Calculated properties

r2SCAN predicts that NiAs-type niobium monosulfide has an elastic constant (C11) of 261 GPa, an elastic constant (C12) of 134 GPa, an elastic constant (C13) of 140 GPa, an elastic constant (C33) of 353 GPa and an elastic constant (C44) of 176 GPa. r2SCAN gives pentabismuth heptaoxide nitrate (Bi5O7(NO3)) (space group P2_1/c) a calculated least direct gap with spin-orbit coupling of 3.06 eV.